## bare W(110), reaction Hf(NMe2)4 → C8H23HfN4* + H* (by C-H scission; Hf(NMe2)4 = tetrakis(dimethylamido)hafnium) at a full inhibitor layer of 1,3-dimethylimidazol-2-ylidene (bound by IMe → C5H7N2* + ½ H2; 3.4 per nm²), 1.48 nm² cell, gas at 10 Pa
transition-state theory on optB88-vdW//r2SCAN+rVV10 results
remark: not checked against measurements; with estimated vibrations
activation energy for reaction out of the adsorbed state from the Arrhenius equation at 250 °C: 1.46 eV
log10(k/s⁻¹) from the adsorbed state at 250 °C: -5.6
common logarithm of the rate coefficient for the reverse process (per second) at 250 °C: 6.3
log10 of the reaction probability at 250 °C: -17.3

## bare TiN(100), reaction Ru(chd)(CO)3 → Ru(chd)(CO)2* + CO* (Ru(chd)(CO)3 = tricarbonyl(1,3-cyclohexadiene)ruthenium) at a full inhibitor layer of acetic acid (bound by AcOH → C2H3O2* + ½ H2; 5.6 per nm²), less one molecule per cell,, 1.78 nm² cell, gas at 10 Pa
transition-state theory on rev-vdW-DF2//r2SCAN+rVV10 results
remark: not checked against measurements; from a constrained structure, not a true saddle; with estimated vibrations
activation energy for reaction out of the adsorbed state from the Arrhenius equation at 250 °C: 1.59 eV
log10(k/s⁻¹) from the adsorbed state at 250 °C: -2.2
log10 of the forward rate per site in s⁻¹ at 250 °C, ignoring the reverse reaction: -8.0

## aminated m-HfO2(001) (3.8 μ-NH2 and 3.8 μ-OH per nm²), reaction NH2* + aniline → NHPh* + NH3, surface cell area 1.06 nm², p = 10 Pa
transition-state theory on ωB97M-V//r2SCAN+rVV10 results
remark: r2SCAN+rVV10 missed its lab check on sticking probabilities; the slab has a lower form
activation energy for reaction out of the adsorbed state from the Arrhenius equation at 250 °C: 0.95 eV
log10(k/s⁻¹) from the adsorbed state at 250 °C: 3.8
common logarithm of the rate coefficient for the reverse process (per second) at 250 °C: 11.8
log10 of the reaction probability at 250 °C: -4.5

## a-SiO2 with an OH site density of 4.1 sites/nm², reaction O-H* + HfCp(NMe2)3 → O-Hf(C5H5)(NMe2)2* + HNMe2 (HfCp(NMe2)3 = (cyclopentadienyl)tris(dimethylamido)hafnium) at a full inhibitor layer of 1,2,4-triazole (bound by triazole + OH* → C2H2N3* + H2O; 3.4 per nm²), less one molecule per cell,, surface cell area 1.45 nm², p = 10 Pa
transition-state theory on rev-vdW-DF2//r2SCAN+rVV10 results
remark: not checked against measurements; from a constrained structure, not a true saddle; one patch of a glass that a learned potential made; the slab has a lower form; with estimated vibrations
activation energy for reaction out of the adsorbed state from the Arrhenius equation at 250 °C: 0.63 eV
log10(k/s⁻¹) from the adsorbed state at 250 °C: 4.2
common logarithm of the rate coefficient for the reverse process (per second) at 250 °C: 2.1
log10 of the reaction probability at 250 °C: -7.8

## a-TiO2 with an OH site density of 4.1 sites/nm², reaction O-[C3H9Si]* + MoCl5 → O-MoCl4* + [C3H9Si]Cl at a full inhibitor layer of (dimethylamino)trimethylsilane (bound by SiMe3(NMe2) + H* → SiC3H9* + C2H7N; 3.4 per nm²), surface cell area 1.46 nm², p = 10 Pa
transition-state theory on rev-vdW-DF2//r2SCAN+rVV10 results
remark: not checked against measurements; a surface atom is drawn up, over an unknown barrier; an unconfirmed saddle; one patch of a glass that a learned potential made; other bonds change too; with estimated vibrations
activation energy for reaction out of the adsorbed state from the Arrhenius equation at 400 °C: 0.92 eV
log10(k/s⁻¹) from the adsorbed state at 400 °C: 4.6
common logarithm of the rate coefficient for the reverse process (per second) at 400 °C: 8.4
log10 of the reaction probability at 400 °C: -9.3

## a-Si3N4 surface bearing 4.3 NH2 groups and 4.3 NH groups per nm², reaction [C5H7O2]* + Mo(NtBu)2(NMe2)2 → NMe2* + [C5H7O2]Mo(NtBu)2(NMe2) (Mo(NtBu)2(NMe2)2 = bis(tert-butylimido)bis(dimethylamido)molybdenum) at a full inhibitor layer of acetylacetone (enol) (bound by Hacac + NH2* → C5H7O2* + NH3; 3.4 per nm²), surface cell area 1.16 nm², p = 10 Pa
transition-state theory on ωB97M-V//r2SCAN+rVV10 results
remark: not checked against measurements; crowded by its periodic images; from a constrained structure, not a true saddle; its edge-sharing tetrahedra may be unusually reactive; one patch of a glass that a learned potential made; the slab has a lower form; with estimated vibrations
activation energy for reaction out of the adsorbed state from the Arrhenius equation at 250 °C: 5.46 eV
log10(k/s⁻¹) from the adsorbed state at 250 °C: -42.0

## clean Ru(0001), reaction SiMe3(NHSiMe3) → C6H18NSi2* + H* (by C-H scission; SiMe3(NHSiMe3) = hexamethyldisilazane), surface cell area 1.01 nm², p = 10 Pa
transition-state theory on optB88-vdW//r2SCAN+rVV10 results
remark: r2SCAN+rVV10 missed its lab check on sticking probabilities; with estimated vibrations
activation energy for reaction out of the adsorbed state from the Arrhenius equation at 250 °C: 0.49 eV
log10(k/s⁻¹) from the adsorbed state at 250 °C: 5.9
common logarithm of the rate coefficient for the reverse process (per second) at 250 °C: 0.5
log10 of the reaction probability at 250 °C: -3.4

## a-Ta2O5 with an OH site density of 4.7 sites/nm², reaction O-[C3H9Si]* + MoCl5 → O-MoCl4* + [C3H9Si]Cl at a full inhibitor layer of (dimethylamino)trimethylsilane (bound by SiMe3(NMe2) + H* → SiC3H9* + C2H7N; 3.9 per nm²), surface cell area 1.27 nm², p = 10 Pa
transition-state theory on r2SCAN+rVV10 results
remark: not checked against measurements; a higher saddle may lie on the way; an unconfirmed saddle; one patch of a glass that a learned potential made; other bonds change too; the slab has a lower form; with estimated vibrations
activation energy for reaction out of the adsorbed state from the Arrhenius equation at 400 °C: 2.86 eV
log10 of the first-order pre-exponential factor for reaction of the adsorbed species in s⁻¹ at 400 °C: 12.8
log10(k/s⁻¹) from the adsorbed state at 400 °C: -8.5
common logarithm of the rate coefficient for the reverse process (per second) at 400 °C: 5.8
log10 of the reaction probability at 400 °C: -22.3

## clean Cu(111), reaction SiMe3(NEt2) → C7H18NSi* + H* (by C-H scission; SiMe3(NEt2) = (diethylamino)trimethylsilane), surface cell area 0.88 nm², p = 10 Pa
transition-state theory on r2SCAN+rVV10 results
remark: this method missed its lab check on sticking probabilities
activation energy for reaction out of the adsorbed state from the Arrhenius equation at 250 °C: 0.54 eV
log10 of the first-order pre-exponential factor for reaction of the adsorbed species in s⁻¹ at 250 °C: 12.7
log10(k/s⁻¹) from the adsorbed state at 250 °C: 7.5
common logarithm of the rate coefficient for the reverse process (per second) at 250 °C: 12.4
log10 of the reaction probability at 250 °C: -2.0

## clean Mo(110), reaction Hf(NMe2)4 → C8H23HfN4* + H* (by C-H scission; Hf(NMe2)4 = tetrakis(dimethylamido)hafnium) at a full inhibitor layer of trimethoxy(propyl)silane (bound by Si(nPr)(OMe)3 → SiC5H13O2* + CH2O* + ½ H2; 2.0 per nm²), surface cell area 1.54 nm², p = 10 Pa
transition-state theory on rev-vdW-DF2//r2SCAN+rVV10 results
remark: not checked against measurements; the inhibitors move aside, over an unknown barrier; with estimated vibrations
activation energy for reaction out of the adsorbed state from the Arrhenius equation at 250 °C: 0.96 eV
log10(k/s⁻¹) from the adsorbed state at 250 °C: -0.2
common logarithm of the rate coefficient for the reverse process (per second) at 250 °C: 3.1
log10 of the reaction probability at 250 °C: -14.1

## a-Al2O3 with an OH site density of 7.2 sites/nm², reaction O-H* + AlMe2(OiPr) → O-AlMe2* + iPrOH (AlMe2(OiPr) = isopropoxodimethylaluminium) at a full inhibitor layer of (dimethylamino)trimethylsilane (bound by SiMe3(NMe2) + H* → SiC3H9* + C2H7N; 2.7 per nm²), surface cell area 1.11 nm², p = 10 Pa
transition-state theory on r2SCAN+rVV10 results
remark: not checked against measurements; from a constrained structure, not a true saddle; one patch of a glass that a learned potential made; the slab has a lower form; the top may be a constrained point on the way into the layer; with estimated vibrations
activation energy for reaction out of the adsorbed state from the Arrhenius equation at 250 °C: 1.01 eV
log10 of the first-order pre-exponential factor for reaction of the adsorbed species in s⁻¹ at 250 °C: 13.1
log10(k/s⁻¹) from the adsorbed state at 250 °C: 3.4
common logarithm of the rate coefficient for the reverse process (per second) at 250 °C: 1.3
log10 of the reaction probability at 250 °C: -7.7